Within r2SCAN meta-GGA, BaNiSn2 [Cmcm] is found to have a density of 6.86 g/cm³, an energy above competing phases of 31 meV/atom, a cohesive energy of 3.82 eV/atom and a states at Fermi level of 0.58 per eV per atom.
TiRe4RuN2 [P-6m2] was studied in GGA-PBEsol, where its density equals 16.11 g/cm³ and its states at Fermi level equals 0.50 per eV per atom.
GdLu2Cd3 [Cmcm] was studied in r2SCAN meta-GGA, where its density equals 9.11 g/cm³, its energy above competing phases equals 60 meV/atom, its cohesive energy equals 2.92 eV/atom and its states at Fermi level equals 0.61 per eV per atom.
Fe2BeSi [Fm-3m] (no spin) was studied in r2SCAN meta-GGA, where its density equals 6.50 g/cm³, its cohesive energy equals 4.58 eV/atom and its states at Fermi level equals 1.061 per eV per atom.
α-quartz-type GaAsO4 [P3121] was studied in r2SCAN meta-GGA, where its density equals 4.20 g/cm³, its energy above competing phases equals -60 meV/atom and its cohesive energy equals 4.50 eV/atom. Experiment gives GaAsO4 (P3121) a density of 4.2 g/cm³ (hexagonal, calculated from X-ray cell).
Within r2SCAN meta-GGA, ZrIrAl5 [P4/mmm] is found to have a density of 5.84 g/cm³, an energy above competing phases of 20 meV/atom, a cohesive energy of 5.09 eV/atom and a states at Fermi level of 0.31 per eV per atom.
CrAl6 [Cmcm] was studied in r2SCAN meta-GGA, where its density equals 3.23 g/cm³, its cohesive energy equals 3.61 eV/atom and its states at Fermi level equals 0.398 per eV per atom.
CsRu4As3 [P4/mmm] was studied in r2SCAN+rVV10, where its density equals 7.63 g/cm³, its energy above competing phases equals 162 meV/atom, its cohesive energy equals 4.82 eV/atom and its states at Fermi level equals 0.98 per eV per atom.
Cs2PbB6O12 [R-3] was studied in r2SCAN+rVV10, where its density equals 4.30 g/cm³ and its cohesive energy equals 6.02 eV/atom.
BaTh3Ag2Ge4 [R-3m] was studied in r2SCAN meta-GGA, where its density equals 8.31 g/cm³, its cohesive energy equals 4.81 eV/atom and its states at Fermi level equals 0.311 per eV per atom.
TbNi4Si [Cmmm] was studied in r2SCAN meta-GGA, where its density equals 8.79 g/cm³ and its states at Fermi level equals 0.60 per eV per atom.
YBi2HO4 [P4/mmm] was studied in r2SCAN meta-GGA, where its density equals 7.51 g/cm³, its energy above competing phases equals 194 meV/atom and its cohesive energy equals 4.55 eV/atom.
Hf3WC4 [Cmmm] was studied in r2SCAN meta-GGA, where its density equals 13.48 g/cm³, its energy above competing phases equals 62 meV/atom, its cohesive energy equals 8.02 eV/atom and its states at Fermi level equals 0.29 per eV per atom.
Within r2SCAN meta-GGA, DyNiZn [P-62m] is found to have a density of 9.12 g/cm³, an energy above competing phases of 5 meV/atom and a states at Fermi level of 0.71 per eV per atom.
LaLu2Cu3Si3 [P-6m2] was studied in r2SCAN meta-GGA, where its density equals 7.57 g/cm³, its cohesive energy equals 4.93 eV/atom and its states at Fermi level equals 0.317 per eV per atom.
Within r2SCAN meta-GGA, trirutile-type MgTa2O6 is found to have a density of 7.81 g/cm³, an energy above competing phases of 6 meV/atom and a cohesive energy of 6.99 eV/atom.
NiSe2 [Fd-3m] was studied in r2SCAN+rVV10, where its density equals 6.14 g/cm³, its energy above competing phases equals 29 meV/atom, its cohesive energy equals 3.75 eV/atom and its states at Fermi level equals 0.40 per eV per atom. Experimentally, NiSe2 (pyrite, Pa-3) has a density of 6.72 g/cm³ (powder, 298 K, pycnometry).
Within r2SCAN meta-GGA, Hg2(SO3)(SO4) [Pm] is found to have a density of 6.35 g/cm³ and a cohesive energy of 3.44 eV/atom.
LiBe4AlN4 [P2/m] was studied in r2SCAN meta-GGA, where its density equals 3.01 g/cm³ and its cohesive energy equals 5.16 eV/atom.
dolomite (CaMg(CO3)2) was studied in r2SCAN+rVV10, where its density equals 2.91 g/cm³, its energy above competing phases equals -2 meV/atom and its cohesive energy equals 6.03 eV/atom. When CaMg(CO3)2 (R-3) is measured, the density is 2.866 g/cm³ (dolomite, at STP).
Zn4SiPo6 [C222] was studied in r2SCAN+rVV10, where its density equals 7.30 g/cm³, its energy above competing phases equals 46 meV/atom and its cohesive energy equals 2.54 eV/atom.
Within r2SCAN+rVV10, LiTi2S4 [P3m1] is found to have a density of 3.16 g/cm³, an energy above competing phases of 25 meV/atom, a cohesive energy of 4.98 eV/atom and a states at Fermi level of 0.48 per eV per atom.
Within r2SCAN meta-GGA, AuCu3-type UGe3 [Pm-3m] is found to have a density of 9.98 g/cm³, an energy above competing phases of -20 meV/atom, a cohesive energy of 4.59 eV/atom and a states at Fermi level of 0.76 per eV per atom. In experiments on it, the density is 10.245 g/cm³ (Cu3Au type, X-ray).
Within r2SCAN meta-GGA, MgPtAu [Cmmm] is found to have a density of 14.22 g/cm³, an energy above competing phases of 36 meV/atom, a cohesive energy of 4.22 eV/atom and a states at Fermi level of 0.25 per eV per atom.
YTaC2 [Fd-3m] was studied in r2SCAN meta-GGA, where its density equals 9.27 g/cm³, its energy above competing phases equals 12 meV/atom, its cohesive energy equals 7.45 eV/atom and its states at Fermi level equals 0.14 per eV per atom.
Within DFT-LDA, Al3BO6 [P21] is found to have a density of 3.87 g/cm³.
YNbN2 [P63/mmc] was studied in GGA-PBE, where its density equals 7.11 g/cm³, its cohesive energy equals 6.87 eV/atom and its states at Fermi level equals 0.01 per eV per atom.
Within r2SCAN+D4, ThNI [P4/nmm] is found to have a density of 7.80 g/cm³.
Within r2SCAN+rVV10, HgCrO2F4 [C2] is found to have a density of 5.81 g/cm³, an energy above competing phases of 140 meV/atom and a cohesive energy of 3.54 eV/atom.
Within GGA-PBE, Pd2B2O [I4/mmm] is found to have a density of 5.87 g/cm³, an energy above competing phases of 236 meV/atom, a cohesive energy of 5.34 eV/atom and a states at Fermi level of 0.06 per eV per atom.
Within r2SCAN meta-GGA, δ-YH2 [Fm-3m] (no spin) is found to have a density of 4.29 g/cm³, a cohesive energy of 3.73 eV/atom and a states at Fermi level of 0.216 per eV per atom. In experiments on YH2 (Fm-3m), the density is 4.41 g/cm³.
Within r2SCAN+rVV10, InAsO4 [P2/c] is found to have a density of 6.59 g/cm³ and a cohesive energy of 4.46 eV/atom.